{"formula": "TiTaFeRu", "sg": "#99", "xc": "r2SCAN", "formation energy [eV/atom]": -0.40}
{"formula": "SrSc4Ag5", "sg": "#123", "xc": "r2SCAN", "formation energy [eV/atom]": -0.23}
{"formula": "Eu2ZnSi2O7", "sg": "P-421m", "xc": "r2SCAN", "formation energy [eV/atom]": -2.97}
{"formula": "C20H6F10N2O2", "sg": "P-1", "xc": "r²SCAN+rVV10", "formation energy [eV/atom]": -0.56}
{"formula": "RbNpTaO6", "sg": "#74", "xc": "r2SCAN", "formation energy [eV/atom]": -2.94}
{"formula": "Hf3TaZn2", "sg": "#123", "xc": "r2SCAN", "formation energy [eV/atom]": -0.13}
{"formula": "C10H8Br2Cl2CuN2", "sg": "#14", "xc": "r²SCAN+rVV10", "formation energy [eV/atom]": -0.08}
{"formula": "Rb2AgPuBr6", "sg": "P21/c", "xc": "r²SCAN+U", "formation energy [eV/atom]": -1.72}
{"formula": "Fr2SeBr4", "sg": "I4/mmm", "xc": "r²SCAN+rVV10", "formation energy [eV/atom]": -1.20}
{"formula": "ScCu6In6", "sg": "#71", "xc": "r2SCAN", "formation energy [eV/atom]": -0.16}
{"formula": "Ba6AgTe2I3", "sg": "#12", "xc": "r²SCAN+rVV10", "formation energy [eV/atom]": -1.53}
{"formula": "YbPdZn", "sg": "#62", "xc": "r2SCAN", "formation energy [eV/atom]": -0.73}
{"formula": "Pd2CuSi4", "sg": "R-3m", "xc": "r2SCAN", "formation energy [eV/atom]": -0.14}
{"formula": "Ba3Bi2PaO9", "sg": "#164", "xc": "r2SCAN", "formation energy [eV/atom]": -2.59}
{"formula": "Li2PbNpBr8", "sg": "#2", "xc": "r²SCAN+rVV10", "formation energy [eV/atom]": -1.49}
{"formula": "ZrPd7", "sg": "Fm-3m", "xc": "r2SCAN", "formation energy [eV/atom]": -0.43}
{"formula": "Zr4Ir3Pt", "sg": "#6", "xc": "r2SCAN", "formation energy [eV/atom]": -1.02}
{"formula": "Cs2CdHfS4", "sg": "Fddd", "xc": "r²SCAN+rVV10", "formation energy [eV/atom]": -1.47}
{"formula": "Ca3Pd2Zn", "sg": "Pnma", "xc": "r2SCAN", "formation energy [eV/atom]": -0.57}
{"formula": "Mg6GaAl2", "sg": "C2/c", "xc": "r2SCAN", "formation energy [eV/atom]": 0.00}
{"formula": "Sc6CuAg5", "sg": "#71", "xc": "r2SCAN", "formation energy [eV/atom]": -0.26}
{"formula": "FrTl3Cl8", "sg": "P-3m1", "xc": "r²SCAN+rVV10", "formation energy [eV/atom]": -1.15}
{"formula": "Sc4GaS2", "sg": "#63", "xc": "r2SCAN", "formation energy [eV/atom]": -1.45}
{"formula": "Cu3Au4Zn", "sg": "#139", "xc": "r2SCAN", "formation energy [eV/atom]": -0.10}
{"formula": "Ti2RhIrAs2", "sg": "#6", "xc": "r2SCAN", "formation energy [eV/atom]": -0.99}
{"formula": "Cs3Pb2I3Br4", "sg": "#71", "xc": "r²SCAN+rVV10", "formation energy [eV/atom]": -1.41}
{"formula": "Sr6PtSb2", "sg": "#189", "xc": "r²SCAN+rVV10", "formation energy [eV/atom]": -0.88}
{"formula": "K2CdCl3F", "sg": "#71", "xc": "r²SCAN+rVV10", "formation energy [eV/atom]": -2.15}
{"formula": "C9H10BF3N3P", "sg": "#4", "xc": "r²SCAN+rVV10", "formation energy [eV/atom]": -0.42}
{"formula": "Ca4Pd3Zn", "sg": "#25", "xc": "r2SCAN", "formation energy [eV/atom]": -0.60}
{"formula": "TlCaVF6", "sg": "#74", "xc": "r²SCAN+U", "formation energy [eV/atom]": -3.26}
{"formula": "Zr2BeP", "sg": "P21/m", "xc": "r2SCAN", "formation energy [eV/atom]": -1.04}